1. hexagonal Al₃IrMg₂ [P6₃/mmc, no. 194], neutral iridium-on-aluminum antisite defect, 36-atom cell, from the pure elements: GGA-PBEsol defect formation enthalpy ΔHf -0.82 eV